{"compound": "Ca-substituted perovskite BaZrO3 (1 Ca on Ba sites per 8 formula units)", "system": "stress-free, space group Pm, pseudocubic axes a ≤ b ≤ c", "method": "PBEsol on r²SCAN+rVV10 geometries", "remark": "not checked against measurements", "average barium Born charge along a [e]": 2.70, "mean Born effective charge Z*bb of Ba [e]": 2.70, "mean Ba Born charge Z* parallel to the c axis [e]": 2.77, "average calcium Born charge along a [e]": 2.57, "mean Born effective charge Z*bb of Ca [e]": 2.42, "mean Ca Born charge Z* parallel to the c axis [e]": 2.67}
{"compound": "BaSnO3 in its perovskite form", "system": "(111) film at +2% biaxial strain, space group R-3m, pseudocubic axes a ≤ b ≤ c", "method": "PBEsol on r²SCAN+rVV10 geometries", "remark": "not checked against measurements; functionals give different space groups", "average barium Born charge along a [e]": 2.76, "mean Born effective charge Z*bb of Ba [e]": 2.76, "mean Ba Born charge Z* parallel to the c axis [e]": 2.76, "average tin Born charge along a [e]": 4.48, "mean Born effective charge Z*bb of Sn [e]": 4.48, "mean Sn Born charge Z* parallel to the c axis [e]": 4.48}
{"compound": "Ruddlesden-Popper Sr3Ti2O7 with 4 Ba for Sr in 2 formula units", "system": "lowest arrangement found, stress-free, space group Fmm2, the ideal Ruddlesden-Popper cell's axes a ≤ b", "method": "PBEsol on r²SCAN+rVV10 geometries", "remark": "not checked against measurements", "average barium Born charge along a [e]": 2.71, "mean Born effective charge Z*bb of Ba [e]": 2.71, "mean Ba Born charge Z* parallel to the c axis [e]": 3.03, "average strontium Born charge along a [e]": 2.59, "mean Born effective charge Z*bb of Sr [e]": 2.59, "mean Sr Born charge Z* parallel to the c axis [e]": 2.24}
{"compound": "Ba-substituted perovskite SrTiO3 (1 Ba on Sr sites per 4 formula units)", "system": "(001) film at 0% biaxial strain, space group Pm, pseudocubic axes a ≤ b", "method": "PBEsol on r²SCAN+rVV10 geometries", "remark": "not checked against measurements; for one orientation of the dopants", "average barium Born charge along a [e]": 2.76, "mean Born effective charge Z*bb of Ba [e]": 2.76, "mean Ba Born charge Z* parallel to the c axis [e]": 2.74, "average strontium Born charge along a [e]": 2.57, "mean Born effective charge Z*bb of Sr [e]": 2.57, "mean Sr Born charge Z* parallel to the c axis [e]": 2.57}
{"compound": "Ruddlesden-Popper Ba4Hf3O10", "system": "stress-free, space group I4/mmm, the ideal Ruddlesden-Popper cell's axes a ≤ b", "method": "PBEsol on r²SCAN+rVV10 geometries", "remark": "not checked against measurements", "average barium Born charge along a [e]": 2.67, "mean Born effective charge Z*bb of Ba [e]": 2.67, "mean Ba Born charge Z* parallel to the c axis [e]": 2.87, "average hafnium Born charge along a [e]": 5.79, "mean Born effective charge Z*bb of Hf [e]": 5.79, "mean Hf Born charge Z* parallel to the c axis [e]": 5.52}